First-principles data

CsRbSc6In6(NO2)2F40 in Pm was studied in r²SCAN, where its calculated band gap equals 3.31 eV.
Fe2Mn3Pt3 in No. 166 was studied in r²SCAN, where its density ρ equals 12.44 g/cm^3, its decomposition energy ΔE_d (compound minus competing phases) equals 308 meV atom⁻¹, its cohesive energy of the solid equals 4.77 eV atom⁻¹ and its DOS(E_F) equals 0.67 per eV per atom.
tetragonal FeZr2 was studied in r²SCAN, where its formation energy from the elements equals 0.01 eV atom⁻¹.
Y4MnFe2GaO12 in P21/c was studied in HSE06, where its calculated band gap with SOC equals 2.67 eV.